## ordered MoGe0.75Si0.25 (R3), spin-orbit: if heavy
r2SCAN results
logarithmic mean energy of the phonons that couple in r2SCAN, with any correction for spin-orbit coupling: 13.8 meV
London penetration depth without defects: 76 nm
coherence length without defects in r2SCAN, with any correction for spin-orbit coupling: 22 nm
spread of the superconducting gap over the Fermi surface in r2SCAN, with any correction for spin-orbit coupling: 16 %
product of λ and the phonons' mean square energy in r2SCAN, with any correction for spin-orbit coupling: 306 meV²

## NiMnO3 (nickel manganese oxide) (R3c)
r2SCAN+U results
remark: without scattering by spins
lattice thermal conductivity along a at 300 K by the Boltzmann equation in r2SCAN+U: 26.04 W/(m K)
lattice thermal conductivity along b at 300 K by the Boltzmann equation in r2SCAN+U: 26.04 W/(m K)
lattice thermal conductivity along c at 300 K by the Boltzmann equation in r2SCAN+U: 28.27 W/(m K)
lattice thermal conductivity in its best direction at 300 K by the Boltzmann equation in r2SCAN+U: 28.27 W/(m K)
mean lattice thermal conductivity with one isotope of each element at 300 K by the Boltzmann equation in r2SCAN+U: 27.27 W/(m K)

## Hg9Sc2Ge4F24 (P-1)
r2SCAN+D4 results
formation energy: -2.38 eV/atom

## Cs2Cd7SnSe10 (C2/c)
r2SCAN+rVV10 results
bulk modulus: 33 GPa